Calculated properties

| Formula | Space group | Case | Theory | ρph(300 K) [μΩ·cm] | Lowest principal value of ρe-ph at 300 K from r2SCAN with any correction for spin-orbit interaction [μΩ·cm] | ρ_max/ρ_min over directions (r2SCAN, SOC-corrected where applicable) | Electron MFP at 300 K (r²SCAN, incl. SOC correction if any) [nm] | r2SCAN Drude scattering time τ of electrons at 300 K, including any SOC correction [fs] | ρ(300 K) for 8 nm × 8 nm wire (r2SCAN, SOC-corrected where applicable) [μΩ·cm] |
|---|---|---|---|---|---|---|---|---|---|
| Ta2CN | P63/mmc | spin-orbit: if heavy | the Boltzmann equation for a metal (on r²SCAN's electron-phonon coupling, with PBEsol's spin-orbit correction) | 31.72 | 27.36 | 1.26 | 4.0 | 7.7 | 37.9 |